DFT results

Within r2SCAN-L, Bi substituting for Te in Au3NbTe4 (P-43m) (1 in 16) (remark: doubtful: it includes the strain energy of another functional's geometry) is found to have a substitutional energy of 1.1 eV. Within LDA, Ni substituting for Cu in stannite Cu2HgSiTe4 (I-42m) (1 in 10) is found to have a substitutional energy of 0.6 eV. Within HSE06, Sb substituting for Co in Co2B (I4/mcm) (1 in 16) is found to have a substitutional energy of 1.7 eV. Within PBEsol, S substituting for P in Sr2Pd4PSb3 (P-4m2) (1 in 4) is found to have a substitutional energy of -0.3 eV. Within optB88-vdW, Zn substituting for In in Hf10In3Sb3 (P-62m) (1 in 6) (remark: doubtful: it includes the strain energy of another functional's geometry) is found to have a substitutional energy of -0.2 eV. Within r2SCAN, gallium-site aluminum (12-fold site) in YCu4Ga6 (P-6m2, No. 187) (1 out of 18) is found to have a substitutional energy of -0.1 eV. Hafnium-site tantalum in HfNb2Mo (F-43m, No. 216) (1 out of 8) was studied in HSE06 (remark: doubtful: it includes the strain energy of another functional's geometry), where its substitutional energy equals -0.7 eV. Within r2SCAN-L, Ga substituting for In (site 1 of 2) in Sr9In3O2 (P-3) (1 in 9) (remark: doubtful: it includes the strain energy of another functional's geometry) is found to have a substitutional energy of 0.5 eV. Bi substituting for Sn (5-fold site) in ZrSnS2Se2 (Cm) (1 in 4) was studied in BEEF-vdW (remark: doubtful: it includes the strain energy of another functional's geometry), where its substitutional energy equals 0.5 eV. Within r2SCAN+D3(BJ)-ATM, palladium-site gold (next to 4 Ag, 2 Nb and 6 Pd) in NbPd5Ag2 (I4/mmm, No. 139) (1 out of 20) is found to have a substitutional energy of 0.2 eV. Tin-site copper in Ag2SnSiTe4 (Fmm2, No. 42) (1 out of 4) was studied in r2SCAN (remark: doubtful), where its substitutional energy equals 0.4 eV. Within vdW-DF2, Hf substituting for Sc in BaScAu (P4/nmm) (1 in 8) (remark: doubtful: it includes the strain energy of another functional's geometry) is found to have a substitutional energy of 0.8 eV. Within PET-OMat-S+D3(BJ) (machine-learned potential), Zn substituting for Tl in NaTl2AlF6 (Fm-3m) (1 in 8) is found to have a substitutional energy of 2.4 eV. Tellurium-site selenium (next to 2 Pb and 4 Sn) in PbSnSTe (P1, No. 1) (1 out of 8) was studied in r2SCAN (remark: doubtful: it includes the strain energy of another functional's geometry), where its substitutional energy equals -0.3 eV. Hafnium-site tantalum (site 2 of 2) in Hf3Pd4Bi2Sb2 (Fmm2, No. 42) (1 out of 9) was studied in r2SCAN+D3(BJ)-ATM (remark: doubtful: it includes the strain energy of another functional's geometry), where its substitutional energy equals 2.4 eV. Vanadium-site hafnium in V6WSi (Pm-3, No. 200) (1 out of 24) was studied in r2SCAN, where its substitutional energy equals 1.0 eV. Oxygen-site bromine (site 3 of 3) in Ba2WO3F4 (Cc, No. 9) (1 out of 12) was studied in r2SCAN+D3(BJ), where its substitutional energy equals 5.3 eV. Within r2SCAN+D3(BJ), Nb substituting for V (next to 1 S and 5 Se) in Mo2V2S5Se3 (Pm) (1 in 4) is found to have a substitutional energy of -0.4 eV. Ruthenium-site gold (next to 6 Ru and 8 Ti) in ScTi2Ru3 (P4/mmm, No. 123) (1 out of 12) was studied in r2SCAN (remark: doubtful), where its substitutional energy equals 0.7 eV. Sulfur-site arsenic (next to 2 Hf and 1 Zr) in a sheet of HfZrS2Se2 (1 out of 12) was studied in PBEsol (remark: doubtful), where its substitutional energy equals 2.5 eV. Within PBEsol, Zn substituting for Al (9-fold site) in La3Cu2Al3 (P21/m) (1 in 12) is found to have a substitutional energy of 0.2 eV. Ga substituting for Zn (site 2 of 2) in CaZn2O3 (P3m1) (1 in 8) was studied in r2SCAN, where its substitutional energy equals 0.0 eV. Within PBEsol, mercury-site bismuth in MgHgZnTe3 (Cm, No. 8) (1 out of 6) is found to have a substitutional energy of 1.4 eV. Within LDA, Se substituting for Te (site 2 of 2) in La8Ge3AsTe4 (R-3m) (1 in 8) (remark: doubtful: it includes the strain energy of another functional's geometry) is found to have a substitutional energy of -0.6 eV.